Simulation summary

calcium cobalt oxide (CaCoO3) (#63), (130)-oriented surface / DFT-r2SCAN / adsorption energy of H by r2SCAN: -1.82 eV / adsorption energy of CH3 by r2SCAN: -0.42 eV / adsorption energy of H less that of CH3 by r2SCAN: -1.40 eV
intermetallic Mn3Ga4 (#12), (11-2)-oriented surface / DFT-r2SCAN / adsorption energy of H by r2SCAN: -0.20 eV / adsorption energy of N by r2SCAN: 0.13 eV / adsorption energy of H less that of N by r2SCAN: -0.33 eV
half-Heusler CuMgSb (#216), (110)-oriented surface / DFT-r2SCAN / adsorption energy of H by r2SCAN: -0.412 eV
intermetallic Lu3Cu3Ga8 (#71), (001)-oriented surface / DFT-r2SCAN / adsorption energy of H by r2SCAN: -0.293 eV / adsorption energy of CO by r2SCAN: -1.62 eV / adsorption energy of H less that of CO by r2SCAN: 1.33 eV
intermetallic Ti2Zn3 (#83), (121)-oriented surface / DFT-r2SCAN / adsorption energy of H by r2SCAN: -1.00 eV / adsorption energy of S by r2SCAN: -2.89 eV / adsorption energy of H less that of S by r2SCAN: 1.90 eV
Zr4SiC2 (#194), (0001)-oriented surface, slab: large / DFT-r2SCAN / adsorption energy of H by r2SCAN: -1.51 eV
holmium molybdenum carbide (Ho2Mo2C3) (#12), (31-1)-oriented surface / DFT-r2SCAN / adsorption energy of H by r2SCAN: -1.13 eV / adsorption energy of OH by r2SCAN: -2.432 eV / adsorption energy of H less that of OH by r2SCAN: 1.30 eV
Ti2ZnN (Cmcm) / DFT-r2SCAN / adsorption energy of H by r2SCAN: -0.70 eV
intermetallic HfFeAl (#38), (100)-oriented surface / DFT-r2SCAN / adsorption energy of H by r2SCAN: -0.52 eV / adsorption energy of N by r2SCAN: -1.92 eV / adsorption energy of H less that of N by r2SCAN: 1.402 eV
copper germanium telluride (#44), (101)-oriented surface / DFT-r2SCAN / adsorption energy of H by r2SCAN: -0.02 eV / adsorption energy of CH3 by r2SCAN: 0.28 eV / adsorption energy of H less that of CH3 by r2SCAN: -0.31 eV
ordered Zr0.5Ti1.5Sb (#107), (001)-oriented surface / DFT-r2SCAN / adsorption energy of H by r2SCAN: -0.467 eV
Ni4SiB (#62), (111)-oriented surface, slab: large / DFT-r2SCAN / adsorption energy of H by r2SCAN: -0.62 eV / adsorption energy of N by r2SCAN: -0.79 eV / adsorption energy of H less that of N by r2SCAN: 0.166 eV